Simulation summary

A pair made of hydrogen in an interstitial position and a carbon dopant on an oxygen site (Hᵢ–C_O) in m-HfO₂ (O site with 3 Hf ligands, mean bond length 2.08 Å, net spin moment 0 μB when the charge is +3 and 1 μB when it is +2, metastable geometry at charge +3) was studied in r2SCAN (remark: it has rearranged away from the named sites; one charge is never the lowest (negative U); the carrier changes its orbital on the way; one vibration describes it poorly; the host also self-traps holes; such barriers missed their lab check, and real ones can be far lower), where its classical capture barrier from the configuration-coordinate curves (hole capture at charge +2) equals 0.05 eV. Within DD-r2SCAN, an antimony dopant on a nitrogen site (SbN) in β-Si₃N₄ (No. 176) (on N bonded to 3 Si at 1.74 Å on average, magnetization 0 μB per cell at charge 0 and 1 μB per cell at charge -1) (remark: it has rearranged away from the named sites; one charge is never the lowest (negative U); the carrier changes its orbital on the way; from an extrapolated curve; such barriers missed their lab check, and real ones can be far lower) is found to have a classical capture barrier from the configuration-coordinate curves (electron capture at charge 0) of 0.00 eV. Within HISS, interstitial Ti in 4H-SiC (P63mc) (net spin 0 μB at charge +4 and 1 μB at charge +3) (remark: an unsure charge correction; the carrier changes its orbital on the way; such barriers missed their lab check, and real ones can be far lower) is found to have a classical capture barrier from the configuration-coordinate curves (hole capture at charge +3) of 0.05 eV and a Marcus capture barrier (hole capture at charge +3) of 0.05 eV. A vacancy of Si in diamond cubic Si (Fd-3m) (net spin 0 μB at charge +2 and 1 μB at charge +1) was studied in r2SCAN (remark: one charge would lose its carrier to a band; may be wrong, to judge by measurements; such barriers missed their lab check, and real ones can be far lower), where its classical capture barrier from the configuration-coordinate curves (hole capture at charge +1) equals 0.18 eV and its Marcus capture barrier (hole capture at charge +1) equals 0.13 eV. Within HSE06, a mercury dopant on a silicon site (HgSi) in alpha-quartz SiO₂ (No. 154) (M_tot = 0 μ_B at q = 0, M_tot = 1 μ_B at q = -1, metastable state at q = 0) (remark: a lower electronic state was found; such barriers missed their lab check, and real ones can be far lower) is found to have a classical capture barrier from the configuration-coordinate curves (hole capture at charge -1) of 0.82 eV and a Marcus capture barrier (hole capture at charge -1) of 0.25 eV.